DFT results

Task: estimate the r²SCAN result for tetragonal Ni1 Ru1 Sn2 Ta2 (space group I-42d, No. 122) (remark: signs depend on the cell's orientation).
Answer: piezoelectric stress coefficient (e14) 0.89 C/m² and piezoelectric stress coefficient (e36) 0.88 C/m²

Q: What does r²SCAN give for BaIn(BF4)F2 (space group P1) (remark: signs depend on the cell's orientation)?
A: The piezoelectric stress coefficient (e31) is -0.21 C/m², the piezoelectric stress coefficient (e32) is -0.15 C/m², the piezoelectric stress coefficient (e33) is 0.13 C/m², the piezoelectric stress coefficient (e34) is -0.07 C/m², the piezoelectric stress coefficient (e35) is 0.10 C/m² and the piezoelectric stress coefficient (e36) is -0.06 C/m².

Task: estimate the r²SCAN+rVV10 and r²SCAN result for monoclinic Cd2 Hg1 Te3 (space group Cc, No. 9) (remark: signs depend on the cell's orientation).
Answer: piezoelectric stress coefficient (e11) 0.07 C/m², piezoelectric stress coefficient (e12) -0.07 C/m², piezoelectric stress coefficient (e13) 0.00 C/m², piezoelectric stress coefficient (e15) 0.05 C/m², piezoelectric stress coefficient (e24) 0.06 C/m² and piezoelectric stress coefficient (e26) -0.07 C/m²

Q: What does r²SCAN+U and HSE06 give for triclinic Mn2 Ni1 O6 Sn1 (space group P1, No. 1) (remark: signs depend on the cell's orientation)?
A: The piezoelectric stress coefficient (e31) is -0.43 C/m², the piezoelectric stress coefficient (e32) is 0.01 C/m², the piezoelectric stress coefficient (e33) is 0.14 C/m², the piezoelectric stress coefficient (e34) is 0.14 C/m², the piezoelectric stress coefficient (e35) is 0.00 C/m² and the piezoelectric stress coefficient (e36) is -0.05 C/m².

Task: estimate the r²SCAN result for CuPt-ordered InGaP2 (space group R3m) (remark: signs depend on the cell's orientation).
Answer: piezoelectric stress coefficient (e15) 0.03 C/m², piezoelectric stress coefficient (e22) 0.09 C/m², piezoelectric stress coefficient (e31) 0.03 C/m² and piezoelectric stress coefficient (e33) -0.09 C/m²

Task: estimate the r²SCAN result for monoclinic Bi4 La2 O9 (space group C2, No. 5) (remark: signs depend on the cell's orientation).
Answer: piezoelectric stress coefficient (e14) 0.80 C/m², piezoelectric stress coefficient (e16) 0.79 C/m², piezoelectric stress coefficient (e21) 0.22 C/m², piezoelectric stress coefficient (e22) 0.70 C/m², piezoelectric stress coefficient (e23) 0.35 C/m² and piezoelectric stress coefficient (e25) 0.13 C/m²

Task: estimate the r²SCAN+rVV10 and r²SCAN result for monoclinic Bi1 H1 O6 Se2 (space group Cc, No. 9) (remark: signs depend on the cell's orientation).
Answer: piezoelectric stress coefficient (e31) 0.61 C/m², piezoelectric stress coefficient (e32) 0.04 C/m², piezoelectric stress coefficient (e33) 0.40 C/m² and piezoelectric stress coefficient (e35) 0.34 C/m²

Task: estimate the r²SCAN result for monoclinic F7 Sm1 Zr1 (space group P21, No. 4) (remark: signs depend on the cell's orientation).
Answer: piezoelectric stress coefficient (e34) 0.01 C/m² and piezoelectric stress coefficient (e36) 0.02 C/m²

Task: estimate the r²SCAN+rVV10 and r²SCAN result for BaAu2SiSeS3 (space group P1) (remark: signs depend on the cell's orientation).
Answer: piezoelectric stress coefficient (e11) -0.07 C/m², piezoelectric stress coefficient (e12) -0.18 C/m², piezoelectric stress coefficient (e13) 0.10 C/m², piezoelectric stress coefficient (e14) -0.07 C/m², piezoelectric stress coefficient (e15) 0.01 C/m² and piezoelectric stress coefficient (e16) 0.04 C/m²

Q: What does r²SCAN+rVV10 and r²SCAN give for tetragonal Cu1 P1 S4 Sr1 (space group I-4, No. 82) (remark: signs depend on the cell's orientation)?
A: The piezoelectric stress coefficient (e14) is -0.08 C/m², the piezoelectric stress coefficient (e15) is 0.02 C/m², the piezoelectric stress coefficient (e31) is -0.43 C/m² and the piezoelectric stress coefficient (e36) is -0.77 C/m².

Q: What does r²SCAN give for monoclinic As2 Cu1 O7 Sc1 (space group C2, No. 5) (remark: signs depend on the cell's orientation)?
A: The piezoelectric stress coefficient (e14) is -1.08 C/m², the piezoelectric stress coefficient (e16) is -0.37 C/m², the piezoelectric stress coefficient (e21) is 0.14 C/m², the piezoelectric stress coefficient (e22) is 0.14 C/m², the piezoelectric stress coefficient (e23) is 0.32 C/m² and the piezoelectric stress coefficient (e25) is 0.29 C/m².

Q: What does r²SCAN and HSE06 give for Cu3VO6 (space group Cmc21) (remark: signs depend on the cell's orientation)?
A: The piezoelectric stress coefficient (e15) is -0.06 C/m², the piezoelectric stress coefficient (e24) is -0.10 C/m², the piezoelectric stress coefficient (e31) is 0.68 C/m², the piezoelectric stress coefficient (e32) is -0.04 C/m² and the piezoelectric stress coefficient (e33) is -0.19 C/m².